Computed values

Ir1 La5 Ru2 (space group I4/mcm, tetragonal) | r2SCAN | real part ε_1 of the complex permittivity for 633 nm light -3.9 | imaginary relative permittivity (2nk) at 633 nm 27
Mn1 S1 Se1 (space group R3m, rhombohedral) | r2SCAN+rVV10 | spacing between the uppermost valence band and the next one of like spin 0.03 eV
Ca1 Cu1 O2 (space group P4/mmm, tetragonal) | r2SCAN shifted to the HSE06 gap | static refractive index n(0) 2.46 | ε_∞ 6.07 | refractive index at 589 nm 2.75 | long-wavelength birefringence 0.755 | refractive-index anisotropy at 589 nm 1.081 | direct absorption edge (α = 1 μm⁻¹) 3.23 eV
Au1 Ca1 Cu1 La1 (space group F-43m, cubic) | r2SCAN | intraband plasma frequency 4.65 eV | rms band velocity at the Fermi level 5.38 ×10⁵ m/s | interconnect figure of merit ρλ 12.8 ×10⁻¹⁶ Ω m²